Compound  Case  Functional  Remark  ²⁹Si a_iso [MHz]  Anisotropic ²⁹Si hyperfine constant b (A∥ = a + 2b) [MHz]
diamond cubic Si  substitutional Sb dopant adjacent to a substitutional Zn dopant, charge 0, spin 1/2, about Cs symmetry, nucleus: Si with 1 Zn at 2.32 Å and 3 Si at 2.33 to 2.34 Å, 4.01 Å from the atom with the most spin  PBEsol on HSE06 geometries  probably depends on the cell's size; rough, as it's sensitive to the k-mesh; the isotropic part lacks core polarization  5.25  -1.23